First-principles data

## NiLa$_3$N (Pnma)
DFT (r2SCAN) results
density: 6.86 g/cc
formation energy ΔE$_{cp}$ relative to the most competing phases: 1 meV/atom
cohesive energy: 4.99 eV atom⁻¹
DOS at E$_F$: 0.75 per eV per atom

## K2Sr2ThO5 (C2/m)
DFT (r2SCAN) results
density: 5.31 g/cc
formation energy ΔE$_{cp}$ relative to the most competing phases: 27 meV/atom
cohesive energy: 5.39 eV atom⁻¹

## Zr$_2$CP (P6$_3$/mmc)
DFT (r2SCAN) results
density: 5.91 g/cc
formation energy ΔE$_{cp}$ relative to the most competing phases: 37 meV/atom
DOS at E$_F$: 0.42 per eV per atom

## MgF2 (I4/m)
DFT (r2SCAN) results
density: 2.57 g/cc
formation energy ΔE$_{cp}$ relative to the most competing phases: 66 meV/atom
cohesive energy: 4.93 eV atom⁻¹
observed: MgF2 (P42/mnm): density = 3.148 g/cm³ (theoretical density), cohesive energy = 352 kcal/mol

## inverse perovskite SnCa$_3$N
DFT (r2SCAN) results
density: 3.60 g/cc
formation energy ΔE$_{cp}$ relative to the most competing phases: -2 meV/atom
cohesive energy: 3.81 eV atom⁻¹
DOS at E$_F$: 0.60 per eV per atom

## RbSnCl3 (Cmcm)
r2SCAN+rVV10 results
density: 3.44 g/cc
formation energy ΔE$_{cp}$ relative to the most competing phases: 36 meV/atom
cohesive energy: 3.30 eV atom⁻¹

## Be$_2$KSb$_2$ (I4/mmm)
r2SCAN+rVV10 results
density: 4.26 g/cc
formation energy ΔE$_{cp}$ relative to the most competing phases: 38 meV/atom
cohesive energy: 3.05 eV atom⁻¹
DOS at E$_F$: 0.16 per eV per atom

## Tl$_2$WO$_4$ (thallium tungstate) (P$\bar{3}$m1)
r2SCAN+rVV10 results
density: 8.11 g/cc
cohesive energy: 5.25 eV atom⁻¹
observed: Tl2WO4 (hexagonal): density = 7.854 g/cm³

## Hf$_2$MgCaN$_4$ (R$\bar{3}$m)
DFT (r2SCAN) results
density: 8.19 g/cc
formation energy ΔE$_{cp}$ relative to the most competing phases: 15 meV/atom
cohesive energy: 6.19 eV atom⁻¹

## defect chalcopyrite cadmium thiogallate
r2SCAN+rVV10 results
density: 4.03 g/cc
formation energy ΔE$_{cp}$ relative to the most competing phases: -30 meV/atom
cohesive energy: 3.66 eV atom⁻¹
observed: density = 4.03 g/cm³ (defect chalcopyrite)

## Be$_4$AgPd (F$\bar{4}$3m)
DFT (PBEsol) results
density: 6.80 g/cc
DOS at E$_F$: 0.25 per eV per atom

## TaO2F (P4/mmm)
DFT (r2SCAN) results
density: 6.37 g/cc
cohesive energy: 6.75 eV atom⁻¹

## SnLa$_3$O (Pm$\bar{3}$m)
r2SCAN+rVV10 results
density: 7.17 g/cc
formation energy ΔE$_{cp}$ relative to the most competing phases: -13 meV/atom
cohesive energy: 5.52 eV atom⁻¹
DOS at E$_F$: 0.89 per eV per atom

## Cd$_5$Nb$_{22}$C$_{22}$ (I4/mmm)
DFT (r2SCAN) results
density: 7.85 g/cc
formation energy ΔE$_{cp}$ relative to the most competing phases: 35 meV/atom
cohesive energy: 6.96 eV atom⁻¹
DOS at E$_F$: 0.36 per eV per atom

## Ga$_7$Si$_2$P$_7$ (Pmm2)
DFT (r2SCAN) results
density: 3.90 g/cc
formation energy ΔE$_{cp}$ relative to the most competing phases: 20 meV/atom
cohesive energy: 3.75 eV atom⁻¹

## LT-magnesium nickel hydride
r2SCAN+rVV10 results
density: 2.80 g/cc
formation energy ΔE$_{cp}$ relative to the most competing phases: -53 meV/atom
cohesive energy: 2.86 eV atom⁻¹
observed: density = 2.685 g/cm³

## InYCaTe$_3$ (Imm2)
DFT (PBE) results
density: 5.19 g/cc
formation energy ΔE$_{cp}$ relative to the most competing phases: 47 meV/atom
cohesive energy: 3.78 eV atom⁻¹

## Sr3(BO3)2 (R-3c)
DFT (r2SCAN) results
density: 4.26 g/cc
formation energy ΔE$_{cp}$ relative to the most competing phases: -80 meV/atom
cohesive energy: 6.26 eV atom⁻¹

## YNi4P2 (P42/mnm)
DFT (r2SCAN) results
density: 7.19 g/cc
cohesive energy: 5.07 eV atom⁻¹
DOS at E$_F$: 0.72 per eV per atom

## Li2PdC3 (P-3m1)
DFT (r2SCAN) results
density: 3.38 g/cc
cohesive energy: 5.05 eV atom⁻¹
DOS at E$_F$: 0.247 per eV per atom

## Re$_4$V$_3$Si (R$\bar{3}$m)
DFT (r2SCAN) results
density: 14.14 g/cc
formation energy ΔE$_{cp}$ relative to the most competing phases: -2 meV/atom
cohesive energy: 6.52 eV atom⁻¹
DOS at E$_F$: 0.59 per eV per atom

## NbPO$_5$ (niobium oxyphosphate) (Pc), spin-paired calculation
DFT (r2SCAN) results
density: 3.41 g/cc
cohesive energy: 6.09 eV atom⁻¹

## aphthitalite (K$_{1.5}$Na$_{0.5}$SO$_4$)
DFT (r2SCAN) results
density: 2.73 g/cc
formation energy ΔE$_{cp}$ relative to the most competing phases: -4 meV/atom
cohesive energy: 4.34 eV atom⁻¹
observed: density = 2.7 g/cm³ (glaserite (aphthitalite))

## SnZnRh$_2$Mg$_4$ (P$\bar{4}$m2)
r2SCAN+rVV10 results
density: 6.16 g/cc
cohesive energy: 3.32 eV atom⁻¹
DOS at E$_F$: 0.396 per eV per atom